With r2SCAN meta-GGA, we obtain for a freestanding (100) thin film (t = 2.87 nm) of ScAl (space group Pm-3m, cubic) (17-atomic-layer slab, Al termination on both surfaces, 300 K, current ∥ [011]) (remark: not checked against measurements) a G$_{ball}$/W of 14.1 G₀/nm, a ballistic conductance normalised to cross-sectional area of 0.382 ×10¹⁵ S/m², a ratio of ballistic conductance per cross-sectional area to that of the bulk of 0.987 and a conductivity relative to bulk at the same constant relaxation time of 0.910.

Calculations on cleavage of hydrogen from surface-bound CH$_{3}$CH(CH$_{2}$)NCHCHNCH(CH$_{3}$)CH$_{3}$, with CH$_{3}$CH(CH$_{3}$)NCHCHNC(CH$_{2}$)CH$_{3}$ and H both staying adsorbed, on NiAl(100) terminated by aluminum with optB88-vdW//rev-vdW-DF2 (remark: not checked against measurements) yield a reaction energy at infinite separation of the adsorbed species of -0.05 eV.

With binary-encounter-Bethe (BEB) theory on Hartree-Fock orbitals with an ωB97M-V threshold, we obtain for gaseous Ti(SH) (name: (sulfanyl)titanium) (remark: not checked against measurements; its ionization threshold is unsure) a total electron impact ionisation cross-section at 8 eV of 0.512 Å², a total electron impact ionisation cross-section at 10 eV of 1.37 Å², a total electron impact ionisation cross-section at 12 eV of 2.60 Å² and a total electron impact ionisation cross-section at 15 eV of 4.31 Å².

Calculations on the aqueous conversion of [Mg(C2H3O2)(OH)(H2O)4] (octahedral, singlet, ligand bound by 1 carboxyl O) to [Mg(C2H3O2)(OH)(H2O)3] (octahedral, singlet, ligand bound by 2 carboxyl O) (balanced by liquid water; ligand, in any protonation state: acetate) with PBE0-D3(BJ)/SMD//B3LYP-D4 with no outer waters (remark: not checked against measurements) yield a ΔG° at 25 °C of -1.5 kJ/mol.

With r2SCAN meta-GGA, we obtain for H interstitial in amorphous In-Sn-O (In:Sn = 5:1) (remark: a learned potential made the glass; not checked against measurements; some of its traps are shallow in r2SCAN, and may ionise in a larger cell) an inter-site SD of the energy change on going from the hydride to a hydroxyl beside two trapped electrons at net charge -1 of 0.52 eV.

Calculations on Cd impurity in W$_{2}$C (tungsten hemicarbide) (space group P-31m, trigonal) (rich limits from the elemental reference phases or the onset of spontaneous vacancy formation, neglecting secondary compound phases) with PBEsol on r2SCAN geometries (remark: not checked against measurements) yield an equilibrium interstitial diffusion activation energy Q in the W-rich limit, measured from its lowest-energy site of 5.67 eV and an equilibrium interstitial diffusion activation energy Q in the C-rich limit, measured from its lowest-energy site of 5.78 eV.

Calculations on a Mn$_{\mathrm{i}}$ center in polar orthorhombic hafnium(IV) oxide (space group Pca2$_{1}$, orthorhombic) with HSE06 hybrid DFT (remark: a lower state may be missing; this method missed its lab check on levels) yield a ZPL of the conduction-band-to-defect transition (initial charge state +3) of 3.66 eV, a d$_{FC}$ (electron capture, initial charge state +3) of 1.55 eV, an average phonon energy for electron capture in charge state +3 of 78 meV, a lower bound on the Huang–Rhys factor S for electron capture in charge state +3 of 19.9, a classical ΔE$_{b}$ for nonradiative electron capture at charge +3 of 0.72 eV and an E$_{em}$ (radiative e⁻ capture, initial charge +3) of 2.11 eV.

Calculations on a Zn atom (bonded to 4 O at 1.93 to 1.98 Å) in a-In-Zn-O (cation ratio In:Zn = 1:3) (quenched sample no. 6, free of defects) with r2SCAN meta-GGA (remark: such values missed their lab check; a learned potential made the glass) yield a ⁶⁷Zn NQCC (C_Q) of 15.2 MHz and a quadrupolar asymmetry parameter η$_{Q}$ of 0.75.

Calculations on a Ga vacancy near the interface of Si3N4 on the polar faces of Al0.25Ga0.75N (0.7 Å into the Al0.25Ga0.75N from interface 1, the metal face, (0001), of Al0.25Ga0.75N against Si3N4, at a site bonded to 4 N) with HSE06 hybrid DFT (remark: one site in one model; this method missed its lab check) yield an isotropic HFCC (14N) of the atom with the largest spin population, charge state +2 of 28.6 MHz.

With optB88-vdW//rev-vdW-DF2, we obtain for CH$_{3}$OH(ads) → CH$_{3}$(ads) + OH(ads) on C54-TiSi$_{2}$(131), Si/Ti-terminated, Miller indices referred to axes a < b < c (remark: the same calculation in rev-vdW-DF2 missed its lab check) an activation energy (E$_{a}$) relative to the adsorbed reactant state of 1.20 eV and a transition-state energy relative to the gas-phase reactant of -0.16 eV.

With r2SCAN meta-GGA, we obtain for a Si dangling bond (backed by one Ge, one O and one Si) with added OH near the interface of SiO2 on Si0.5Ge0.5(001) strained to Si (0.7 Å from interface 2 on the Si$_{0.5}$Ge$_{0.5}$ side) (remark: one site in one model; the site was built around H, so may be tight; a lower structure may be missing; not checked against measurements) a passivation ΔE referenced to molecular O$_{2}$ and H$_{2}$, midgap Fermi level of Si$_{0.5}$Ge$_{0.5}$, negative if exothermic of -4.07 eV and an energy of passivation by H$_{2}$O with release of 1/2 H$_{2}$ (exothermic if negative), Fermi level at mid-gap of Si$_{0.5}$Ge$_{0.5}$ of -1.59 eV.

Calculations on orthorhombic Pca2₁ ZrO$_{2}$ ((101)-oriented layer strained biaxially by +1%, whole-crystal polarization flip where former spacer layers turn polar and former polar layers turn into spacers) with DFT (PBEsol) (remark: not checked against measurements) yield a spontaneous polarisation along c, taken as half the switched charge of 51.7 μC/cm².